HSE06 predicts that a neutral missing cerium atom in B2 Ce1 Co3 (space group No. 191) (36-atom cell) has a density of states within about 0.4 eV of the Fermi level of 0.343 states/eV per atom.
r2SCAN predicts that Au1 Ba2 (space group No. 164) has a density of states within about 0.4 eV of the Fermi level of 0.822 states/eV per atom.
HSE06 gives a substitutional phosphorus impurity at the sulfur site in Bi1 Ca2 S1 (space group No. 166) (1 in 7) a density of states within about 0.4 eV of the Fermi level of 0.069 states/eV per atom.
LDA gives As2 S3 Sb4 (space group No. 12) a density of states within about 0.4 eV of the Fermi level of 0.195 states/eV per atom.
HSEsol predicts that a neutral missing germanium atom (site 8 of 8) in ordered Sn$_{0.2}$Ge$_{0.8}$ (space group No. 8) (30-atom cell) has a density of states within about 0.4 eV of the Fermi level of 0.182 states/eV per atom.
HSE03 gives neutral interstitial nitrogen in In1 Mg8 (space group No. 139) (27-atom cell) a density of states within about 0.4 eV of the Fermi level of 0.369 states/eV per atom.
rVV10 predicts that Ga substituting for Al in PdNi4AlP (space group P4/mmm) (1 in 4) has a density of states within about 0.4 eV of the Fermi level of 0.307 states/eV per atom.
r2SCAN+rVV10 gives Te (space group Pm-3m) a density of states within about 0.4 eV of the Fermi level of 0.562 states/eV per atom.